Cu7Au2Zn3 (P321, No. 150) | DFT (PBEsol) (remark: doubtful: it includes the strain energy of another functional's geometry) | energy of mixing from Cu3Zn and Au3Zn in the P-6m2 structure -17.18 meV/atom